Calculated properties

formula; system; functional; remark; bond-averaged ICOHP before surface treatment for the surviving backbonds to O and Ru of a surface Ru atom to which the treatment attaches 1 F [eV]; modified-surface average ICOHP of uncleaved back bonds to oxygen and ruthenium, for surface ruthenium bound to 1 of the introduced fluorine atoms [eV]
Ru(0001) precovered with 1/4 ML O in hcp hollow sites (2×2) after adsorption of 11.9 F atoms per nm²; 1.01 nm² cell; r2SCAN+rVV10; "a rebuilt layer, which a real surface needn't reach; from a provisional projection"; -1.63; -1.61